DFT results

Pb substituting for Mg in MgPt2 [I41/amd] (1 in 8) was studied in HSE06 (remark: doubtful), where its substitution energy equals 1.68 eV.